First-principles data

Tm, (001) film, about 8 Å thick, with Zr for the outermost Tm
functional: PBEsol+U
remark: doubtful
work function: 3.55 eV

TiAl₅ (Cmmm), (010) surface plane, thickness t = 12.5 Å
functional: BEEF-vdW
work function: 4.49 eV

ZrCoSi (Pnma), (001) surface plane, thickness t = 14.1 Å
functional: GGA-PBEsol
work function: 3.52 eV

Sc₂NO (C2/c), (001) surface plane, thickness t = 6.7 Å
functional: GGA-PBEsol
work function: 1.79 eV

BaIr₈P₄ (I4/m), (110) surface plane, thickness t = 7.3 Å
functional: r2SCAN meta-GGA
work function: 5.25 eV

Ti₄Ir₃ (P-1), (001) surface plane, thickness t = 11.7 Å
functional: HSE06 hybrid DFT
work function: 3.99 eV

PtAu₃ (P-6m2), (11-20) surface plane, thickness t = 5.6 Å
functional: HSE06 hybrid DFT
work function: 5.04 eV

TaRhCoZn (I-4m2), (100) surface, 4.0 Å film
functional: GGA-PBEsol
work function: 4.75 eV

MoO2, (111) film, about 8 Å thick, with Se for the outermost O
functional: PBEsol+SOC
work function: 4.91 eV

ordered Sr₀.₅Ca₀.₅AuGa (P-3m1), (11-20) surface plane, thickness t = 4.6 Å
functional: HSE06 hybrid DFT
work function: 3.31 eV

Hf₄Mn (I4/m), (110) surface plane, thickness t = 10.9 Å
functional: DFT-LDA
work function: 3.88 eV

Bi₂AsSe (R-3m), (11-20) surface plane, thickness t = 10.2 Å
functional: SOGGA
work function: 4.20 eV

Hf₃C₂ (R-3m), (11-20) surface plane, thickness t = 9.8 Å
functional: r2SCAN+SOC
work function: 3.26 eV

MgYRh (P-62m), (10-10) surface plane, thickness t = 6.3 Å
functional: GGA-PBEsol
work function: 3.30 eV

La₂ScTe₂S₂ (I4/mmm), (100) surface plane, thickness t = 7.2 Å
functional: GGA-PBEsol
work function: 3.21 eV

CoPt₄Ni (P4/mmm), (110) surface plane, thickness t = 3.8 Å
functional: HSE06 hybrid DFT
remark: doubtful
work function: 5.27 eV

Sr₂InSn (P2₁/m), (100) surface plane, thickness t = 12.5 Å
functional: r2SCAN meta-GGA
work function: 3.06 eV

LaYAu₄ (P4/mmm), (101) surface plane, thickness t = 10.4 Å
functional: GGA-PBEsol
work function: 4.34 eV

Sc₂Rh₆B (Fm-3m), (111) surface plane, thickness t = 13.7 Å
functional: r2SCAN meta-GGA
work function: 4.59 eV

MnP-type WP, (110) surface plane, thickness t = 7.0 Å
functional: r2SCAN meta-GGA
work function: 4.65 eV

LaAu2GaSn (P4/nmm), (100) surface, 4.5 Å film
functional: optB88-vdW
work function: 3.59 eV

Y2Al (Pnma), (001) surface, 9.4 Å film
functional: optB88-vdW
work function: 3.02 eV

MnRh2Al (Fm-3m), (110) surface, 6.3 Å film
functional: r2SCAN+rVV10
work function: 4.67 eV

WRhPt (I4mm), (110) surface plane, thickness t = 3.9 Å
functional: DFT-LDA
work function: 5.05 eV